DFT results

Task: estimate the r2SCAN meta-GGA result for In2GaN3 [P-4m2, #115].
Answer: lattice constant a 3.402 Å and lattice constant c 14.60 Å

Task: estimate the PET-OMat-S+D3(BJ) (machine-learned potential) result for SrPtH4 [Immm] (remark: without LO-TO splitting).
Answer: highest zone-center phonon 2071 cm⁻¹

Task: estimate the r2SCAN meta-GGA result for a phosphorus atom occupying a carbon lattice site (P_C) (site 4 of 5) in NbWSi3C5 [P3m1, #156] (1 out of 20).
Answer: density of states within about 0.4 eV of the Fermi level 0.327 states/eV per atom

Q: What does HSE06 hybrid DFT give for Cd substituting for Ag (site 3 of 3) in AgCu [R-3m] (20% Cd)?
A: The density of states within about 0.4 eV of the Fermi level is 0.230 states/eV per atom.

Q: What does AM05+U give for a gadolinium atom occupying a barium lattice site (Gd_Ba) in cubic perovskite BaZrO3 (doped with 25% gadolinium) (remark: doubtful)?
A: The net spin moment of the cell is 7.168 μB and the largest spin moment on one atom is 6.877 μB.

Q: What does HSE06 hybrid DFT give for a (0001) film of TaNi3 (about 13 Å thick)?
A: The calculated band gap is 0.0 eV.

Task: estimate the HSE03 result for a 2D slab of SnI2 [C2/m, #12] (1-layer).
Answer: electron affinity 3.7 eV

Task: estimate the SOGGA result for a neutral missing gallium atom (v_Ga) (site 2 of 2) in Ga3AlN4 [I-42m, #121] (32-atom supercell, elemental reference states).
Answer: formation energy 7.3 eV